DFT results

formula	space group	case	method	remark	surface energy γ [J/m²]
tetragonal Sr2FeCrAsO3	P4/nmm	(201) facet	r2SCAN	perhaps lowered by a distortion	1.13